Simulation summary

Pb substituting for Fe in FeSn2 in Fmmm (1 in 12) was studied in r2SCAN+rVV10, where its density of states within about 0.4 eV of the Fermi energy equals 0.493 states/eV per atom, its spin polarization around the Fermi energy equals -2.55 %, its cell spin magnetic moment equals 2.406 Bohr magnetons and its largest local spin magnetic moment μ_spin equals 2.751 Bohr magnetons.